Crystal, System, Theory, Remark, Result
hydroxylated monoclinic ZrO₂(-111) with 4.5 bridging OH nm⁻², "reaction [C4H10O3P]H* + HfCl4 → [C4H10O3P]HfCl3* + HCl at a full inhibitor layer of butylphosphonic acid (bound by BuPO3H2 + OH* → PC4H10O3* + H2O; 4.5 per nm²), supercell area of 1.33 nm²", rev-vdW-DF2//r2SCAN+rVV10, not checked against measurements; a chelated product may be lower; the reference layer relaxed to a lower form, ΔE_rxn (separated reactants → separated products) 0.57 eV
elementary step NbCl* + H* → Nb* + HCl* on NbSi₂(10-12) with Si termination, -, rev-vdW-DF2, this method puts whole depositions too far uphill; the surface itself rearranges, "energy change of the surface reaction, each species adsorbed on its own 2.45 eV"
"loss of one I atom from adsorbed MoOI₃ to the Mo(321) surface, leaving MoOI₂* and I*", -, optB88-vdW//rev-vdW-DF2, this method puts whole depositions too far uphill; a pose with a barely broken bond is lower; a bond is so stretched that an adsorbate may be little more than its pieces, "energy change of the surface reaction, each species adsorbed on its own -0.85 eV"
amorphous SiO₂ surface bearing 4.1 OH groups per nm², "reaction [C4H12NSi]* + Ru(dmbd)(CO)3 → [C4H12NSi]Ru(dmbd)(CO)2* + CO (Ru(dmbd)(CO)3 = tricarbonyl(2,3-dimethylbutadiene)ruthenium) at a full inhibitor layer of bis(dimethylamino)dimethylsilane (bound by SiMe2(NMe2)2 + H* → SiC4H12N* + C2H7N; 2.1 per nm²), less one molecule per cell,, supercell area of 1.45 nm²", ωB97M-V//r2SCAN+rVV10, not checked against measurements; one patch of a glass that a learned potential made; the reference layer relaxed to a lower form; the slab has a lower form, "final-state energy with products adsorbed, relative to reactants at infinite separation 0.51 eV; ΔE_rxn (separated reactants → separated products) 0.71 eV"